{"formula": "Mg2Zn3S4Se", "sg": "Cm", "case": "neutral Se-on-S antisite (site 2 of 4), 30-atom cell, from the pure elements", "xc": "DFT (PBEsol)", "defect formation enthalpy ΔHf [eV]": 0.27}
{"formula": "Pt4SSe7", "sg": "#6", "case": "atomically thin sheet, 2 ML", "xc": "PBE+D3(BJ)", "mean distance to the closest neighbouring atom [Å]": 2.480, "distance between the outermost atomic planes [Å]": 7.641, "mean interlayer spacing ⟨d⟩ [Å]": 4.974}
{"formula": "magnesium zinc selenide (MgZnSe2)", "sg": "#160", "case": "(11-20) slab, slab thickness = 16.6 Å", "xc": "DFT (r2SCAN)", "electron affinity χ [eV]": 3.59}
{"formula": "gallium aluminum nitride (GaAl2N3)", "sg": "#8", "case": "neutral N vacancy (site 6 of 6), supercell size: 24 atoms", "xc": "DFT (PBE)", "average outward displacement of the defect's nearest neighbors [Å]": -0.032, "maximum displacement of a host atom from its unrelaxed position [Å]": 0.144}
{"formula": "wolframite-type MnMoO4", "sg": "P2/c", "case": "W substituting for Mo, 1 in 4", "xc": "RPBE+U", "net spin magnetization integrated over the cell [Bohr magnetons]": 0.000, "highest spin magnetic moment among all atomic sites [Bohr magnetons]": 4.548}
{"formula": "Pb2ZrHfO6", "sg": "P4mm", "xc": "RPBE", "electron band mass [mₑ]": 0.33}
{"formula": "copper", "case": "Co substitutional, 1 out of 27", "xc": "DFT (PBE)", "remark": "doubtful: it includes the strain energy of another functional's geometry", "substitution energy [eV]": 0.70}
{"formula": "GaAlB2N4", "sg": "P3m1", "xc": "PET-MAD-S 1.6 (machine-learned potential)", "lowest zone-centre optic mode frequency (negative when imaginary) [cm-1]": 135.0}